LDA run on SnAuLaCa (space group F-43m), Pb-for-Sn substitution, 1 in 8 finished: calculated HOMO-LUMO energy gap ΔEHL = 0.000 eV
WC run on TlSe-type In0.5Ga0.5Te, Sb-for-In substitution, 1 in 8 finished: calculated HOMO-LUMO energy gap ΔEHL = 0.000 eV
GGA-PBEsol run on 2H-Ge, Cl at a substitutional site, 1 in 36 finished: calculated HOMO-LUMO energy gap ΔEHL = 0.000 eV
rVV10 run on ordered Ga0.875Al0.125Te0.5Se0.5 (space group P3m1), Si-for-Ga substitution (site 5 of 7), 1 in 21 finished: calculated HOMO-LUMO energy gap ΔEHL = 0.000 eV
LDA run on Hg2CdSeTe2 (space group C2) (remark: doubtful: the k-points may have missed a band edge, or a crossing of bands) finished: calculated HOMO-LUMO energy gap ΔEHL = 0.021 eV
GGA-PBEsol run on CuMgP (space group F-43m), neutral vacancy on the P sublattice, 24-atom cell finished: calculated HOMO-LUMO energy gap ΔEHL = 0.000 eV
BEEF-vdW run on AlGa2In3Sb6 (space group Pm), Si-for-Sb substitution (next to 1 Ga and 3 In), 1 in 12 finished: calculated HOMO-LUMO energy gap ΔEHL = 0.000 eV
HSE run on In8P3Sb5 (space group R3m), neutral In vacancy (site 8 of 8), 48-atom cell finished: calculated HOMO-LUMO energy gap ΔEHL = 0.000 eV
GGA-PBEsol run on Ta2VO6 (space group P42/mnm), In substituting for V, 1 in 4 (remark: not the ground state; doubtful: the moment doesn't fit the electron count, so bands are partly filled on this k-mesh) finished: calculated HOMO-LUMO energy gap ΔEHL = 0.000 eV
GGA-PBEsol run on TlRbS (space group P3m1), N-for-S substitution, 1 in 9 finished: calculated HOMO-LUMO energy gap ΔEHL = 0.000 eV
GGA-PBEsol run on SnPbSSe (space group P2/m), Ga-for-Pb substitution (next to 4 S and 2 Se), 1 in 8 finished: calculated HOMO-LUMO energy gap ΔEHL = 0.000 eV
BLYP run on Mg3BN3 (space group P4/mmm), C-for-N substitution (6-fold site), 1 in 24 finished: calculated HOMO-LUMO energy gap ΔEHL = 0.000 eV
BLYP run on Sb4Te3 (space group R-3m), Se-for-Te substitution (3-fold site), 16.7% Se finished: calculated HOMO-LUMO energy gap ΔEHL = 0.139 eV
r²SCAN run on TiBa2S3Se (space group Immm) finished: calculated HOMO-LUMO energy gap ΔEHL = 0.018 eV
BEEF-vdW run on MgIn8Se7 (space group Cm), close pair finished: calculated HOMO-LUMO energy gap ΔEHL = 0.000 eV
r²SCAN run on Sn2Ge4SeTe5 (space group Pm), neutral native Sn interstitial, 48-atom cell finished: calculated HOMO-LUMO energy gap ΔEHL = 0.000 eV